Calculated properties

With DD-r2SCAN, we obtain for S on Si's site next to interstitial H in diamond cubic Si (Fd-3m) (in its lowest form at each charge) a (+/0) thermodynamic transition level above the valence band edge of 1.01 eV, a linear pressure coefficient of ε(+1/0) − E_VBM of -5 meV/GPa and a pressure coefficient of the (+1/0) transition level relative to the conduction band, as depth below the CBM of -12 meV/GPa.

With HSE06 hybrid DFT, we obtain for a Ruᵢ center in ordered Mg₀.₁₂₅Zn₀.₈₇₅Se (F-43m) (ordered phase of the alloy) (remark: a lower state may be missing; less sure for a partly filled d or f shell; the host's gap may be too narrow; this method missed its lab check) a (2+/+) thermodynamic transition level above the valence band edge of 0.96 eV, a (2+/+) thermodynamic transition level below the conduction band edge of 1.53 eV, a (+/0) thermodynamic transition level above the valence band edge of 1.72 eV and a (+/0) thermodynamic transition level below the conduction band edge of 0.78 eV.

With DD-r2SCAN, we obtain for the (Ca_Hf–V_O) defect complex in monoclinic HfO₂ (P2₁/c) (oxygen site having 3 hafnium neighbours, mean distance 2.08 Å, excess of spin-up over spin-down worth 1 μB at charge -1 and 0 μB at charge -2, charge -2 relaxed to a metastable form) a (-/2-) thermodynamic transition level above the valence band edge of 5.50 eV and a (-/2-) thermodynamic transition level below the conduction band edge of 1.08 eV.

Calculations on an Agᵢ center in rhombohedral TiBaO₃ (R3m) with r2SCAN with HSE06 band edges (remark: a lower state may be missing; less sure for a partly filled d or f shell; the host's gap is unsure) yield a (3+/2+) thermodynamic transition level above the valence band edge of 1.58 eV, a (3+/2+) thermodynamic transition level below the conduction band edge of 2.38 eV, a (2+/+) thermodynamic transition level above the valence band edge of 2.05 eV and a (2+/+) thermodynamic transition level below the conduction band edge of 1.91 eV.

With DD-RSH-CAM, we obtain for a F_Se center in ordered Mg₀.₅Zn₀.₅Se (P-4m2) (ordered phase of the alloy) (remark: this method missed its lab check) a (+/-) thermodynamic transition level above the valence band edge of 2.96 eV and a (+/-) thermodynamic transition level below the conduction band edge of 0.79 eV.

With DD-r2SCAN, we obtain for the (Fe_Ga–Liᵢ) defect complex in GaN (charge-state-specific ground-state geometry) (remark: not checked against measurements) a (+/0) thermodynamic transition level above the valence band edge of 2.35 eV, a linear pressure coefficient of ε(+1/0) − E_VBM of 8 meV/GPa and a pressure coefficient of the (+1/0) transition level relative to the conduction band, as depth below the CBM of 30 meV/GPa.

With DD-r2SCAN, we obtain for the (C_O–C_Si) defect complex in alpha-quartz SiO₂ (charge-state-specific ground-state geometry) (remark: not checked against measurements) a (+/0) thermodynamic transition level above the valence band edge of 5.17 eV.

With DD-r2SCAN, we obtain for a Mn_Al center in rhombohedral perovskite AlLaO₃ (charge-state-specific ground-state geometry) (remark: not checked against measurements) a (+/0) thermodynamic transition level above the valence band edge of 2.99 eV.

With DD-RSH-CAM, we obtain for a Pt_Bi center in BiSbTe₃ (P2/m) (ordered phase of the alloy) (remark: an unsure finite-size correction; spin-orbit coupling matters here, and is left out; less sure for a partly filled d or f shell; a charge may not be stable; this method missed its lab check) a (+/0) thermodynamic transition level above the valence band edge of 0.21 eV, a (+/0) thermodynamic transition level below the conduction band edge of 0.26 eV, a (0/-) thermodynamic transition level above the valence band edge of 0.22 eV and a (0/-) thermodynamic transition level below the conduction band edge of 0.25 eV.

With G0W0 from r2SCAN + r2SCAN+rVV10 relaxation energies, we obtain for a C_Sb center in stibnite Sb₂S₃ (Pnma) (Wyckoff position 4c, coordinated by 5 S at an average distance of 2.70 Å) (remark: not converged with the cell's size; not checked against measurements) a (+/0) thermodynamic transition level above the valence band edge of 1.44 eV and a (0/-) thermodynamic transition level above the valence band edge of 1.63 eV.

Calculations on the (Ag_Zn–V_Zn) defect complex in ZnO (N↑ − N↓ equivalent to 1 μB at q = 0 and 0 μB at q = -1) with HSE06 hybrid DFT yield a (0/-) thermodynamic transition level above the valence band edge of 0.73 eV and a (0/-) thermodynamic transition level below the conduction band edge of 1.82 eV.

Calculations on the (Be_Ga–Liᵢ) defect complex in β-Ga₂O₃ (charge-state-specific ground-state geometry) with DD-r2SCAN (remark: not checked against measurements) yield a (+/0) thermodynamic transition level above the valence band edge of 1.28 eV, a linear pressure coefficient of ε(+1/0) − E_VBM of -5 meV/GPa and a pressure coefficient of the (+1/0) transition level relative to the conduction band, as depth below the CBM of 50 meV/GPa.

Calculations on a Pd_Zr center in ordered Hf₀.₅Zr₀.₅O₂ (Cmmm) with HSE06 hybrid DFT (remark: less sure for a partly filled d or f shell; a charge may not be stable; the host's gap may be too narrow) yield a (0/-) thermodynamic transition level above the valence band edge of 2.28 eV, a (0/-) thermodynamic transition level below the conduction band edge of 3.08 eV, a (-/2-) thermodynamic transition level above the valence band edge of 2.46 eV and a (-/2-) thermodynamic transition level below the conduction band edge of 2.90 eV.

With r2SCAN+rVV10 with spin–orbit coupling, we obtain for Pt adsorbed on free-standing single-layer GaSe (remark: the same atoms are lower as another defect; such values missed their lab check) a (-/2-) thermodynamic transition level above the valence band edge of 2.67 eV, a (-/2-) thermodynamic transition level below the conduction band edge of -0.10 eV and a CTL (-1/-2) w.r.t. vacuum of -3.39 eV.

With r2SCAN with HSE06 band edges + a hydrogenic model with r2SCAN's band mass, we obtain for interstitial Cu in MgZnO2 (Pmc21) (an ordered alloy) (remark: a lower state may be missing; less sure for a partly filled d or f shell; the host's gap may be too narrow) a (+/0) thermodynamic transition level above the valence band edge of 3.78 eV and a (+/0) thermodynamic transition level below the conduction band edge of 0.08 eV.

Calculations on a Bi_Cd center in ordered Mg₀.₇₅Cd₀.₂₅Te (P-43m) (ordered phase of the alloy) with r2SCAN+rVV10 with HSE06 band edges (remark: spin-orbit coupling matters here, and is left out; the host's gap may be too narrow) yield a (+/0) thermodynamic transition level above the valence band edge of 1.84 eV, a (+/0) thermodynamic transition level below the conduction band edge of 0.91 eV, a (0/-) thermodynamic transition level above the valence band edge of 2.32 eV and a (0/-) thermodynamic transition level below the conduction band edge of 0.43 eV.

With r2SCAN with HSE06 band edges, we obtain for a Mo_Zn center in zinc-blende ZnS (remark: less sure for a partly filled d or f shell; the host's gap may be too narrow) a (2+/+) thermodynamic transition level above the valence band edge of 1.28 eV, a (2+/+) thermodynamic transition level below the conduction band edge of 2.10 eV, a (+/0) thermodynamic transition level above the valence band edge of 2.08 eV and a (+/0) thermodynamic transition level below the conduction band edge of 1.30 eV.

Calculations on a Ti_Cd center in CdTe (N↑ − N↓ equivalent to 1 μB at q = +1 and 2 μB at q = 0) with HISS (remark: this method missed its lab check) yield a (+/0) thermodynamic transition level above the valence band edge of 0.58 eV and a (+/0) thermodynamic transition level below the conduction band edge of 1.27 eV.

With r2SCAN meta-GGA, we obtain for Mg on Si's site next to N on C's site in 4H-SiC (P63mc) (in its lowest form at each charge) (remark: not checked against measurements) a (+/0) thermodynamic transition level above the valence band edge of 0.05 eV, a linear pressure coefficient of ε(+1/0) − E_VBM of 0 meV/GPa and a pressure coefficient of the (+1/0) transition level relative to the conduction band, as depth below the CBM of 3 meV/GPa.

Calculations on a Ca_La center in cubic La₂O₃ (24d site, 6-fold O coordination, mean distance 2.45 Å) with HSE06 hybrid DFT (remark: r2SCAN misplaces the host's 4f levels; a charge may not be stable; the host's gap may be too narrow; not checked against measurements) yield a (2+/+) thermodynamic transition level above the valence band edge of 0.26 eV and a (2+/+) thermodynamic transition level below the conduction band edge of 4.69 eV.

With r2SCAN with HSE06 band edges, we obtain for a W_Al center in ordered Ga₀.₈₇₅Al₀.₁₂₅As (F-43m) (ordered phase of the alloy) (remark: spin-orbit coupling matters here, and is left out; less sure for a partly filled d or f shell) a (+/0) thermodynamic transition level above the valence band edge of 0.95 eV, a (+/0) thermodynamic transition level below the conduction band edge of 0.54 eV, a (0/-) thermodynamic transition level above the valence band edge of 1.30 eV and a (0/-) thermodynamic transition level below the conduction band edge of 0.19 eV.

Calculations on the (As_Ga–V_Ga) defect complex in GaAs (N↑ − N↓ equivalent to 0 μB at q = -1 and 1 μB at q = -2) with HISS (remark: this method missed its lab check) yield a (-/2-) thermodynamic transition level above the valence band edge of 1.46 eV and a (-/2-) thermodynamic transition level below the conduction band edge of 0.26 eV.

With r2SCAN+rVV10, we obtain for the Rh_Pt + V_Se complex in suspended monolayer 1T-PtSe₂ (remark: such values missed their lab check) a (+/0) thermodynamic transition level above the valence band edge of 0.03 eV, a (+/0) thermodynamic transition level below the conduction band edge of 1.55 eV, a CTL (+1/0) w.r.t. vacuum of -5.92 eV, a (0/-) thermodynamic transition level above the valence band edge of 0.96 eV, a (0/-) thermodynamic transition level below the conduction band edge of 0.61 eV and a CTL (0/-1) w.r.t. vacuum of -4.99 eV.

With HSE06 hybrid DFT, we obtain for a Bi_Sn center in tetragonal rutile SnO₂ (charge-state-specific ground-state geometry) (remark: not checked against measurements) a (+/0) thermodynamic transition level above the valence band edge of 2.43 eV, a linear pressure coefficient of ε(+1/0) − E_VBM of 39 meV/GPa and a pressure coefficient of the (+1/0) transition level relative to the conduction band, as depth below the CBM of 16 meV/GPa.